Simulation summary

crystal	space group	system	method	remark	result
monoclinic HfO2	P21/c	Lu on Hf's site next to Ti on Hf's site, charge 0, spin 1/2, about C1 symmetry, nucleus: Hf with 7 O at 2.04 to 2.27 Å, 2.27 Å from the atom with the most spin	PBEsol on HSE06 geometries	-	net spin on the atom (in its Voronoi cell) -0.008 electrons
c-elemental silicon	-	(Ga_Si + Au_Si) complex, charge -1, spin 1/2, about Cs symmetry, nucleus: Au with 3 Si at 2.36 to 2.39 Å and 1 Ga at 2.65 Å, part of the defect, 2.39 Å from the atom with the most spin	DD-PBE0 on HSE06 geometries	-	net spin on the atom (in its Voronoi cell) 0.172 electrons
cubic yttrium(III) oxide	Ia-3	Sb_Y defect, charge -3, spin 1/2, on the Y site with 6 O at a mean 2.28 Å, about C2 symmetry, nucleus: Y with 6 O at 2.18 to 2.37 Å, 3.29 Å from the atom with the most spin, mean of 2 alike	HSE06 hybrid DFT	this charge is never the stable one	net spin on the atom (in its Voronoi cell) 0.032 electrons; net s spin on the atom (in its PAW sphere) 0.001 electrons; net p spin on the atom (in its PAW sphere) 0.004 electrons; net d spin on the atom (in its PAW sphere) 0.014 electrons; net f spin on the atom (in its PAW sphere) 0.001 electrons
zinc-blende gallium(III) arsenide	F-43m	(Te_As + As_Ga) complex, charge 0, spin 1/2, about C3v symmetry, nucleus: Te with 3 Ga at 2.63 Å, part of the defect, 3.43 Å from the atom with the most spin	HSE06 hybrid DFT	-	net spin on the atom (in its Voronoi cell) 0.021 electrons; net s spin on the atom (in its PAW sphere) 0.001 electrons; net p spin on the atom (in its PAW sphere) 0.008 electrons; net d spin on the atom (in its PAW sphere) 0.002 electrons